DFT results

[r2SCAN meta-GGA] Sn2CGe [No. 186], -3.6% (10-10) biaxial strain, out-of-plane dimension fixed: DOS near EF (about ±0.2 eV) = 0.143 states/eV per atom, strain energy = 37.43 meV/atom, mean in-plane stress σ∥ (positive = tensile) = -8.244 GPa
[AM05] Sn2AgNi2Pd [No. 65], (100)-plane biaxial strain: +0.8%: DOS near EF (about ±0.2 eV) = 0.503 states/eV per atom, strain energy = 1.033 meV/atom, mean in-plane stress σ∥ (positive = tensile) = 1.203 GPa
[DFT-LDA] FeCr2 [No. 164], at 2.5 gigapascals: DOS near EF (about ±0.2 eV) = 1.592 states/eV per atom, spin polarisation in the vicinity of the Fermi level = 61.55 %, largest on-site spin moment = 1.259 Bohr magnetons
[r2SCAN meta-GGA] TiZrGe [No. 139]: DOS near EF (about ±0.2 eV) = 0.941 states/eV per atom, isotropically averaged Drude plasma energy = 3.771 eV, in-plane Drude plasma frequency = 3.970 eV, free-carrier plasma energy in the c direction = 3.338 eV, ρ0λ averaged over transport directions = 11.89 10⁻¹⁶ Ω m², in-plane ρ0 × λ (⊥ c) = 10.79 10⁻¹⁶ Ω m²
[LDA (VWN)] InAg2PdCo [No. 156], (0001)-plane biaxial strain: +1.6%: DOS near EF (about ±0.2 eV) = 1.363 states/eV per atom, spin polarisation in the vicinity of the Fermi level = -73.02 %, largest on-site spin moment = 1.800 Bohr magnetons
[r2SCAN+rVV10] Ni4PdCo [No. 156], +2.4% uniaxial deformation along [11-20], cell otherwise fixed: DOS near EF (about ±0.2 eV) = 1.165 states/eV per atom, spin polarisation in the vicinity of the Fermi level = -73.13 %, largest on-site spin moment = 2.042 Bohr magnetons
[DFT (PBEsol)] AlCd2Ca3 [No. 123]: DOS near EF (about ±0.2 eV) = 0.547 states/eV per atom, isotropically averaged Drude plasma energy = 5.333 eV, in-plane Drude plasma frequency = 5.484 eV, free-carrier plasma energy in the c direction = 5.018 eV, ρ0λ averaged over transport directions = 13.09 10⁻¹⁶ Ω m², in-plane ρ0 × λ (⊥ c) = 12.12 10⁻¹⁶ Ω m²
[DFT (PBEsol)] ordered WSi0.5Ge0.5 [No. 10], lattice fixed to that of Ti2SiGe (remark: doubtful: a control may not isolate what it is meant to, or may not be quite as described): DOS near EF (about ±0.2 eV) = 0.807 states/eV per atom, mean magnitude of the group velocity on the Fermi surface = 4.520 10⁵ m/s, isotropically averaged Drude plasma energy = 6.271 eV, ρ0λ averaged over transport directions = 7.024 10⁻¹⁶ Ω m²
[r2SCAN+D3(BJ)] 3R-NbSe2 [R3m]: DOS near EF (about ±0.2 eV) = 0.916 states/eV per atom, mean magnitude of the group velocity on the Fermi surface = 2.356 10⁵ m/s
[r2SCAN meta-GGA] TaNb2 [No. 12]: DOS near EF (about ±0.2 eV) = 1.392 states/eV per atom, mean magnitude of the group velocity on the Fermi surface = 4.799 10⁵ m/s
[HSE06+D3(BJ)] VS2 (vanadium(IV) sulfide) [No. 166], (0001)-plane biaxial strain: +1.6%: DOS near EF (about ±0.2 eV) = 0.044 states/eV per atom, spin polarisation in the vicinity of the Fermi level = -99.93 %, largest on-site spin moment = 1.096 Bohr magnetons, strain energy = 11.24 meV/atom, mean in-plane stress σ∥ (positive = tensile) = -4.295 GPa
[SG4] Zn3AuCa2 [No. 166]: DOS near EF (about ±0.2 eV) = 0.522 states/eV per atom